Calculated properties

Task: estimate the PBE+D3(BJ) result for MoReTe4 in P-6m2 (at 3 GPa).
Answer: lattice constant a 3.436 Å, lattice constant c 13.18 Å, density 9.771 g/cm³ and mean distance to the nearest neighbour 2.688 Å